Calculated properties

We ran r²SCAN with HSE06 band edges + a polaron self-interaction correction on B on the Al site in GaAl7N8 in #8 (alloy with ordered site occupancy, 4b crystallographic site with 4 adjacent nitrogen atoms, 1.89 Å away on average) (remark: may be too deep; a charge may not be stable; the host's gap may be too narrow) and found that its E(+1/0) - E_VBM is 0.09 eV and its E_CBM - E(+1/0) is 5.14 eV.
We ran r²SCAN on HSE06 geometries on H at an interstitial site neighboring As on the Si site in quartz (silicon(IV) oxide) in #154 (charge +1, spin 1/2, about C1 symmetry, nucleus: Si with 4 O at 1.60 to 1.65 Å, 3.19 Å from the atom with the most spin) (remark: this charge is never the stable one) and found that its integrated spin magnetization in the atom's Voronoi volume is 0.005 electrons.
When atomic N adlayer on Rh(211) (supercell area of 1.07 nm²) is calculated with optB88-vdW//rev-vdW-DF2 (remark: the surface itself rearranges), the mean reaction energy per adsorbate for forming the adlayer from N2(g), at 9.4 nm⁻² is -0.04 eV, the mean reaction energy per adsorbate for forming the adlayer from N2(g), at 13.1 nm⁻² is 0.34 eV and the mean reaction energy per adsorbate for forming the adlayer from N2(g), at 18.7 nm⁻² is 0.77 eV.
When an N atom (in C6H15InN; bonded to 3 C, and to Cu of the surface) of reacted (3-dimethylaminopropyl)dimethylindium (split into C6H15InN (on Cu) and CH3 (on Cu)) on clean Cu(111) (θ = 1.14 nm⁻²) is calculated with r²SCAN on r²SCAN+rVV10 geometries (remark: other products may be lower), the net Bader charge of the nitrogen atom in the ground state is -1.08 e, the N Bader charge (core-hole state, incl. hole charge) is -1.12 e and the ΔN_Bader of the adsorbate (core-hole state minus ground state, overestimates charge transfer) is 0.52.
When one NH3 molecule in amorphous silicon oxycarbide with 9% C and no H (modelled as Si42C10O64) (at one cell's lowest site, centred 2.29 Å from the nearest atom of the undisturbed glass, closest contact N to Si 1.96 Å, at rest) is calculated with r²SCAN+rVV10 (remark: the glass is a bond-switching model; for the intact gas, which may also react with the glass), the QTAIM charge of the molecule is 0.07 e, the longest intramolecular bond length is 1.022 Å, the largest single-atom displacement of the glass network is 0.26 Å and the glass-network distortion energy ΔE_dist is 0.98 eV.
We ran r²SCAN+rVV10 on the etch step *MoCl2 + *Cl → MoCl3(g) (the Mo is an adatom, and takes Cl from the terrace) on Mo(110) at a terrace loading of 3.6 Cl/nm² (1.12 nm² supercell) (remark: not checked against measurements; a higher saddle may lie on the way; other bonds change too; the open-shell product is less sure) and found that its effective barrier including desorption, defined as the largest rise from any state to a later state is 6.09 eV.
We ran r²SCAN on the hydrogen interstitial (H_i) in the vicinity of the Al2O3–4H-SiC(0001) interface (4.8 Å into the 4H-SiC from interface 2, the C face, (000-1), of 4H-SiC against Al2O3, bonded to 1 C + 1 Si at charge +1, bonded to 3 Si at charge -1) (remark: one site in one model; shallow levels aren't counted) and found that its thermodynamically stable charge state with E_F at the 4H-SiC valence band maximum is 1 e and its equilibrium defect charge with E_F aligned to the bottom of the conduction band of 4H-SiC is -1 e.
When an O vacancy in amorphous In-Ga-Zn oxide (In:Ga:Zn = 4:1:1) (174-atom sample no. 6) is calculated with HSE (remark: a learned potential made the glass; not checked against measurements; the RPA puts such levels lower in energy), the CTL (+2/0) depth from the CBM, most stable site at each charge is -0.38 eV.